Computed values

compound	case	theory	remark	initial-state ΔBE(In 1s) vs. the In mean in the defect-free film [eV]	initial-state In 1s core-level shift (CLS) from the same atom's binding energy in the pristine structure [eV]
amorphous InGaZnO4 (a-InGaZnO4)	In atom (with a share of the trapped electrons; neighbours O at 2.17, 2.20, 2.22 and 2.25 Å; nearest metal In at 2.84 Å; 2.03 Å from the defect) at an O vacancy (charge 0; the missing O was bonded to 2 In, 1 Ga and 1 Zn; nearest metals In at 2.0 Å, In at 2.1 Å, Ga at 2.4 Å, Zn at 2.4 Å and In at 3.2 Å)	DFT (r2SCAN)	not checked against measurements; a learned potential made the glass; with the core hole its sign may differ	0.31	0.47